Simulation summary

clean C54-TiSi2(001), surface Ti atom (bonded to 6 Si, and to O and C of the adsorbate; 0.1 Å above the adsorbate-free surface's top heavy atom) beside intact adsorbed CO, surface coverage 0.64 nm⁻²
functional: r2SCAN+rVV10
remark: the thin slab distorts; the surface is metastable, as it has a lower form
shortest Ti-Si bond distance: 2.62 Å
max. Ti-Si bond distance: 2.86 Å
d(Ti–O_ads): 1.96 Å
d(Ti–C_ads): 2.19 Å